Simulation summary

- La-Rh-Pt-Zn compound La₂RhPt₃Zn₄ (space group No. 115): r²SCAN EFG V_zz (La) 0.57 ×10²¹ V/m², η_Q(La) 0.96, magnitude of the La quadrupole coupling constant 2.83 MHz, max. NQR freq. (La) 0.546 MHz, EFG V_zz (Rh) 9.35 ×10²¹ V/m², η_Q(Rh) 0.00
- rubidium thallium arsenide (Rb₃Tl₃As₂) (space group No. 63): r2SCAN+rVV10 average net Bader charge per Rb atom 0.72 e, average net Bader charge per Tl atom -0.04 e, average net Bader charge per As atom -1.02 e